Calculations on Cl$_5$Rb$_2$SbSe (space group I4mm) with PBEsol+U yield a computed band gap of 0.22 eV.